Calculated properties

Task: estimate the r2SCAN result for Cu diffusion along the Σ9 (221)[1-10] symmetric tilt grain boundary in fcc Ir (remark: this method missed its lab check).
Answer: migration barrier of the pair of substitutional Cu and a vacancy on Ir sites (along [1-10]) 1.45 eV, migration barrier of the pair of substitutional Cu and a vacancy on Ir sites (along [11-4]) 1.69 eV, migration barrier of the Cu interstitial or interstitialcy (along [1-10]) 1.19 eV and migration barrier of the Cu interstitial or interstitialcy (along [11-4]) 3.18 eV